With r2SCAN ΔSCF on r2SCAN+rVV10 geometries, we obtain for an N atom (in C12H33N4Ti; bonded to 2 C and Ti; N-C 1.45 to 1.46 Å, N-Ti 1.98 Å) of reacted Ti(NEtMe)4 (turned into C12H33N4Ti (with H from the slab, on O)) on OH-terminated α-cristobalite SiO2(101) bearing 4.9 single Si–OH groups per square nanometer (adsorption density 0.61 nm⁻²) (remark: its lab check passed, but had no case like this; other products may be lower) a N 1s core-electron binding energy (CEBE) from the adsorbate-free substrate's vacuum level on a scale anchored to one measured line of 402.65 eV.
With PBEsol ΔSCF on r2SCAN+rVV10 geometries, we obtain for a surface N atom (bonded to 3 Si; 3.7 Å below the adsorbate-free surface's top heavy atom) beside intact adsorbed Mo(NMe2)4 on a-Si3N4 with 4.3 NH2/nm² and 4.3 NH/nm² (adsorption density 0.86 nm⁻²) (remark: its lab check passed, but had no case like this; one small patch, and a learned potential made the glass; the surface is metastable, as it has a lower form; partly dissociated, with a bond stretched by over 18%; a bond of the surface opens) a N 1s core-electron binding energy (CEBE) from the adsorbate-free substrate's vacuum level on a scale anchored to one measured line of 401.35 eV and a ΔBE(N 1s) vs. the substrate peak of 0.18 eV.